{"compound": "γ-LiFeO2", "space_group": "I4_1/amd", "method": "r2SCAN+U", "E(VB) − E(VB−1) in the spin channel of the valence-band maximum [eV]": 0.00}
{"compound": "BeCoSi2O6", "space_group": "Ibam", "method": "r2SCAN+U", "E(VB) − E(VB−1) in the spin channel of the valence-band maximum [eV]": 0.17}
{"compound": "Ca2CoScO6", "space_group": "P21/c", "method": "r2SCAN+U", "E(VB) − E(VB−1) in the spin channel of the valence-band maximum [eV]": 0.00}
{"compound": "RbSr2PuBr8", "space_group": "P2/m", "method": "r2SCAN+rVV10", "E(VB) − E(VB−1) in the spin channel of the valence-band maximum [eV]": 0.04, "absolute VBM↑–VBM↓ separation [eV]": 1.06}
{"compound": "PtRu2O6", "space_group": "P-3m1", "method": "r2SCAN", "E(VB) − E(VB−1) in the spin channel of the valence-band maximum [eV]": 0.03}
{"compound": "FeSc7Cl12", "space_group": "R-3", "method": "r2SCAN", "E(VB) − E(VB−1) in the spin channel of the valence-band maximum [eV]": 0.00}
{"compound": "Ca3ZnCoO6", "space_group": "C2/c", "method": "r2SCAN+U", "E(VB) − E(VB−1) in the spin channel of the valence-band maximum [eV]": 0.03}
{"compound": "LiCeP4O12", "space_group": "C2/c", "method": "r2SCAN+U", "E(VB) − E(VB−1) in the spin channel of the valence-band maximum [eV]": 0.00}
{"compound": "PrUO4", "space_group": "R-3m", "method": "r2SCAN+U", "E(VB) − E(VB−1) in the spin channel of the valence-band maximum [eV]": 1.52}
{"compound": "Rb4HgF7", "space_group": "C2/m", "method": "r2SCAN", "E(VB) − E(VB−1) in the spin channel of the valence-band maximum [eV]": 0.00}
{"compound": "C5H8BrCuF2NO2", "space_group": "P2_1/m", "method": "r2SCAN+rVV10", "E(VB) − E(VB−1) in the spin channel of the valence-band maximum [eV]": 0.00}
{"compound": "CuNi2(PO4)2", "space_group": "P-1", "method": "r2SCAN+U", "E(VB) − E(VB−1) in the spin channel of the valence-band maximum [eV]": 0.09}